First-principles data

When the band of the Hf-S stretch of SH bonded to Hf (mixed with the torsion of SH bonded to Hf; one mode per cell) at the reacting site after the step O-HfBr3* + H2S → O-HfBr2(SH)* + HBr (earlier: HfBr4 binds at O-H and loses Br as HBr) on α-cristobalite SiO2(101) slab bearing 4.9 single silanols (≡Si-OH) per square nanometer of surface (cell covering 1.6 square nanometres) is calculated with HSE06-D3(BJ) (remark: such values missed their lab check in r2SCAN+rVV10; the product may have lower forms; less sure, as it couples to atoms that were held), the harmonic wavenumber is 337 cm-1. We ran r2SCAN+rVV10//rev-vdW-DF2 on the dissociation of adsorbed CH3CH2I into adsorbed CH2CH2I and H on CH2CHCHCH2-precovered Ru(0001) (2.0 CH2CHCHCH2 per nm²) (1.02 nm² of surface per periodic cell) (remark: not checked against measurements; an adsorbed state may be short-lived) and found that its reaction energy (each species adsorbed separately) is 0.14 eV. When the Cl_O-F_i associate in monoclinic zirconia (ground-state structure at each charge state q) is calculated with HSE06 (remark: not checked against measurements), the lowest principal value of the elastic dipole (positive if it expands the crystal) (charge +2, Fermi level at the valence band top) is 8.2 eV, the middle principal value of the elastic dipole (positive if it expands the crystal) (charge +2, Fermi level at the valence band top) is 16.3 eV and the highest principal value of the elastic dipole (positive if it expands the crystal) (charge +2, Fermi level at the valence band top) is 28.3 eV. We ran ωB97M-V/SMD//B3LYP-D4 with 12 explicit outer waters on the monoanion [Fe(C6H4O2)(OH)(H2O)2]⁻ in water solution (trigonal bipyramidal, quintet, ligand bound by 2 phenolic O; ligand, in any protonation state: catecholate) and found that its total intrinsic atomic orbital charge on the outer waters is -0.34 e. We ran r2SCAN+rVV10 on the reaction CCTBA → CO* + C11H10Co2O5* (dissociative adsorption) on bare TiN(100) facet (cell cross-section 1.16 nm² parallel to the surface) (remark: this method missed its lab check on barriers) and found that its activation barrier (from the adsorbed state) is 0.88 eV, its transition-state energy (relative to the separated reactants) is -1.98 eV, its reverse barrier is 0.77 eV and its overall barrier (largest rise from any state to a later one) is 0.88 eV. We ran PBEsol on HSE06 geometries on the Sb_Ge-V_Ge associate in diamond-cubic germanium (space group Fd-3m) (at the measured lattice, charge 0, spin 1/2, about Cs symmetry, nucleus: Ge with 4 Ge at 2.45 to 2.47 Å, 2.47 Å from the atom with the most spin) (remark: another electronic state than HSE06's; the isotropic part lacks core polarization) and found that its isotropic ⁷³Ge hyperfine coupling a is 0.09 MHz and its axial ⁷³Ge hyperfine coupling b (A∥ = a + 2b) is -0.42 MHz. We ran RPBE//rev-vdW-DF2 on the formation of CHOH* and O* from HCOOH* on the Rh(211) slab with EtCp preadsorbed at a surface density of 1.7 nm⁻² (1.78 nm² of surface per periodic cell) (remark: not checked against measurements) and found that its reaction energy (each species adsorbed separately) is -0.30 eV. We ran LAK with a full core hole on r2SCAN geometries on an O atom (neighbours Ga at 1.83 Å (which has 4 O), Zn at 1.90 Å (3 O), Zn at 2.01 Å (4 O); 2.82 Å from the defect) at an O vacancy (charge 0; the missing O was bonded to 1 Ga and 3 Zn; nearest metals Zn at 1.5 Å, Ga at 1.7 Å, Zn at 2.0 Å, Zn at 3.1 Å and Zn at 3.2 Å) in amorphous GaZnO_x (Ga/Zn = 1/2) (broadened by 1 eV, energy scale aligned to the experimental peak of ZnO) (remark: not checked against measurements; a learned potential made the glass) and found that its peak cross-section of the O K-edge absorption (1st of 5 peaks) is 0.92 Mb, its peak cross-section of the O K-edge absorption (2nd of 5 peaks) is 0.68 Mb, its peak cross-section of the O K-edge absorption (3rd of 5 peaks) is 0.60 Mb, its peak cross-section of the O K-edge absorption (4th of 5 peaks) is 0.45 Mb and its peak cross-section of the O K-edge absorption (5th of 5 peaks) is 0.44 Mb. When the B_Al-C_N associate in wurtzite aluminum nitride (charge 0, spin 1/2, about C1 symmetry, nucleus: Al with 3 N at 1.87 to 1.88 Å and 1 C at 2.10 Å, 2.1 Å from the atom with the most spin) is calculated with r2SCAN on HSE06 geometries, the quadrupole coupling eQVzz/h of ²⁷Al is 10.1 MHz and the net spin on the atom (in its Voronoi cell) is 0.084 electrons. When an ordered monolayer of the carboxylic acid C13H23F3O2 (R-COOH → RCOO* + ½ H2, R = 12,12,12-trifluorododecyl) on pristine (100) facet of Cu (coverage 3.94 molecules nm⁻², 1 per surface cell) is calculated with rev-vdW-DF2 (remark: this kind of calculation missed its lab check), the monolayer thickness (from the uncoated surface's top atom to the molecules', not counting H) is 13.9 Å. When gaseous CH2FCF3 (name: 1,1,1,2-tetrafluoroethane) is calculated with G0W0@ωB97X-D3(BJ)//ωB97X-D3(BJ), the binding energy of occupied level 1 (counted from the highest, with levels of like energy grouped) is 13.8 eV, the binding energy of occupied level 2 (counted from the highest, with levels of like energy grouped) is 14.3 eV, the binding energy of occupied level 3 (counted from the highest, with levels of like energy grouped) is 15.6 eV, the binding energy of occupied level 4 (counted from the highest, with levels of like energy grouped) is 16.1 eV, the binding energy of occupied level 5 (counted from the highest, with levels of like energy grouped) is 16.4 eV and the binding energy of occupied level 6 (counted from the highest, with levels of like energy grouped) is 17.2 eV. We ran RPBE ΔSCF on r2SCAN+rVV10 geometries on an N atom (in C6H14NSi; bonded to 2 C and Si) of reacted SiH3(NiPr2) (split into C6H14NSi (on Pt) and 3 × H (on Pt)) on pristine platinum (111) substrate (adsorbed at an areal density of 0.94/nm²) (remark: not checked against measurements; other products may be lower) and found that its core-level N 1s binding-energy shift (relative to N bonded to 2 C and Si in gaseous SiH3(NiPr2), after adding the adsorbate-free surface's work function) is -0.20 eV. When the gas-phase dissociation SH(NMe2)⁺ → SH + NMe2⁺ (rearranged) is calculated with ωB97M-V//ωB97X-D3(BJ) (remark: not checked against measurements), the dissociation energy at 0 K is 0.52 eV. We ran r2SCAN+rVV10 on the etch step CF4(g) → CF3 (on 2 Ru) + F (on 1 Al and 1 Ru) (CF4 breaking its C-F bond) on RuAl (110) surface, no adsorbates (simulation cell with a 1.00 nm² cross-section parallel to the surface) (remark: its electronic state is in doubt; r2SCAN+rVV10's magnetism here may be an artefact) and found that its zero-point correction to the reaction energy (from the separated reactants to the product) is -0.08 eV. We ran r2SCAN+rVV10 on a surface Si atom (bonded to 3 Si, and to Ni of the adsorbate; 0.1 Å below the adsorbate-free surface's top heavy atom) beside the adsorbed product of the step Si-H* + Ni(acac)2 → Si-Ni(acac)* + Hacac on Si(100)-(2×1):H with H–Si–Si–H dimers (adsorbed at an areal density of 0.85/nm²) (remark: the product may have lower forms) and found that its shortest bond length Si-Si is 2.33 Å, its longest bond length Si-Si is 2.44 Å and its bond length Si-Ni (to the adsorbate) is 2.11 Å. When the electron-impact appearance of ScCl2(py)⁺ from gaseous ScCl3(py), with neutral Cl and 2 e⁻ as co-products (py: pyridine) is calculated with B2GP-PLYP-D3(BJ)//ωB97X-D3(BJ) (remark: not checked against measurements), the thermochemical threshold energy at 0 K is 11.03 eV.